First-principles data

NiCuBe2 (P4/mmm) was studied in r²SCAN, where its D_calc equals 6.37 g/cm3, its energy relative to competing phases equals 11 meV/atom, its crystal binding energy relative to isolated atoms equals 4.31 eV atom⁻¹ and its DOS(EF) equals 0.31 per eV per atom.
NaBaH3 (Pm-3m, no. 221) was studied in r²SCAN, where its D_calc equals 3.54 g/cm3, its energy relative to competing phases equals 31 meV/atom and its crystal binding energy relative to isolated atoms equals 2.49 eV atom⁻¹.
Within r²SCAN+rVV10, Li2HgSBr2 (Cmc2_1, no. 36) is found to have a D_calc of 4.49 g/cm3, an energy relative to competing phases of 32 meV/atom and a crystal binding energy relative to isolated atoms of 2.88 eV atom⁻¹.
LiMgPdGe (F-43m, no. 216) was studied in r²SCAN, where its D_calc equals 5.84 g/cm3, its energy relative to competing phases equals 9 meV/atom, its crystal binding energy relative to isolated atoms equals 3.35 eV atom⁻¹ and its DOS(EF) equals 0.28 per eV per atom.
Within r²SCAN, Li6Tl2P (Cmmm, no. 65) is found to have a D_calc of 4.86 g/cm3, an energy relative to competing phases of 55 meV/atom, a crystal binding energy relative to isolated atoms of 2.34 eV atom⁻¹ and a DOS(EF) of 0.23 per eV per atom.
ThPtPb (F-43m, no. 216) was studied in r²SCAN, where its D_calc equals 13.04 g/cm3, its energy relative to competing phases equals -75 meV/atom and its crystal binding energy relative to isolated atoms equals 5.85 eV atom⁻¹.
When YbCl2 (Pbca) is measured, the density is 5.27 g/cm³. YbCl2 (Pnnm) was studied in r²SCAN+rVV10, where its D_calc equals 5.00 g/cm3, its energy relative to competing phases equals 23 meV/atom and its crystal binding energy relative to isolated atoms equals 4.29 eV atom⁻¹.
Within r²SCAN+rVV10, W3NiB3 (Cmcm, no. 63) is found to have a D_calc of 14.93 g/cm3, a crystal binding energy relative to isolated atoms of 7.45 eV atom⁻¹ and a DOS(EF) of 0.28 per eV per atom.
As measured, Sb2O3 (phase not stated) has a density of 5.5 g/cm³ (specific gravity, commercial pigment or extender grade) and a cohesive energy of 4.14 eV per atom (heats of formation). Within r²SCAN+rVV10, antimony trioxide (Sb2O3) (P2_1/m, no. 11) is found to have a D_calc of 5.84 g/cm3, an energy relative to competing phases of 18 meV/atom and a crystal binding energy relative to isolated atoms of 4.26 eV atom⁻¹.
CuGaSi2As4 (I-42m, no. 121) was studied in r²SCAN, where its D_calc equals 4.82 g/cm3, its energy relative to competing phases equals 18 meV/atom and its crystal binding energy relative to isolated atoms equals 3.62 eV atom⁻¹.
Mo3Mn3C (Fd-3m, no. 227) was studied in r²SCAN, where its D_calc equals 8.52 g/cm3, its energy relative to competing phases equals 11 meV/atom, its crystal binding energy relative to isolated atoms equals 4.93 eV atom⁻¹ and its DOS(EF) equals 0.52 per eV per atom.
Ba2MgP2 (Ibam) was studied in r²SCAN, where its D_calc equals 3.98 g/cm3, its energy relative to competing phases equals -18 meV/atom and its crystal binding energy relative to isolated atoms equals 3.72 eV atom⁻¹.
Within optB88-vdW, Hg2SCN (C2/m) is found to have a D_calc of 6.75 g/cm3.
CsAgMoO4 (I-4) was studied in r²SCAN, where its D_calc equals 4.31 g/cm3, its energy relative to competing phases equals 13 meV/atom and its crystal binding energy relative to isolated atoms equals 4.72 eV atom⁻¹.
Cs2AgPSe4 (C2) was studied in r²SCAN+rVV10, where its D_calc equals 4.51 g/cm3, its energy relative to competing phases equals 29 meV/atom and its crystal binding energy relative to isolated atoms equals 3.16 eV atom⁻¹.
GeWO4 (P2/c, no. 13) was studied in r²SCAN+rVV10, where its D_calc equals 6.55 g/cm3, its energy relative to competing phases equals 157 meV/atom and its crystal binding energy relative to isolated atoms equals 5.86 eV atom⁻¹.
HgIn2Se2 (P-6m2, no. 187) was studied in r²SCAN+rVV10, where its D_calc equals 6.36 g/cm3, its energy relative to competing phases equals 56 meV/atom and its crystal binding energy relative to isolated atoms equals 2.76 eV atom⁻¹.
Cd3I4Cl2 (Pmmn, no. 59) was studied in r²SCAN+rVV10, where its D_calc equals 5.18 g/cm3 and its crystal binding energy relative to isolated atoms equals 2.30 eV atom⁻¹.
CaAgF3 (R-3) was studied in r²SCAN+rVV10, where its D_calc equals 4.64 g/cm3, its energy relative to competing phases equals 107 meV/atom and its crystal binding energy relative to isolated atoms equals 4.54 eV atom⁻¹.
Within PBEsol, SrBi2Sb (P4/mmm) is found to have a D_calc of 8.69 g/cm3 and a DOS(EF) of 0.46 per eV per atom.
CsScO2 (R3m, no. 160) was studied in PBEsol, where its D_calc equals 5.53 g/cm3.
thallium bismuth sulfide (TlBiS2) (R3m, no. 160) was studied in r²SCAN, where its D_calc equals 7.18 g/cm3, its energy relative to competing phases equals 12 meV/atom and its crystal binding energy relative to isolated atoms equals 3.05 eV atom⁻¹.
Measurements on TaH (phase not stated) find a density of 15.1 g/cm³ (298 K). Within r²SCAN, tantalum monohydride (TaH) (P4/nmm, no. 129) is found to have a D_calc of 14.76 g/cm3, an energy relative to competing phases of 20 meV/atom, a crystal binding energy relative to isolated atoms of 5.34 eV atom⁻¹ and a DOS(EF) of 0.17 per eV per atom.
Within r²SCAN, Sr2CuInO3S (P4/nmm, no. 129) is found to have a D_calc of 5.55 g/cm3, an energy relative to competing phases of 68 meV/atom and a crystal binding energy relative to isolated atoms of 4.72 eV atom⁻¹.